First-principles data

| compound | symmetry | system | method | surface energy per unit area [J m-2] |
|---|---|---|---|---|
| (1 1 0)-oriented AlCu surface | P4/mmm | 3.9 Å thick | DFT (PBEsol) | 1.33 |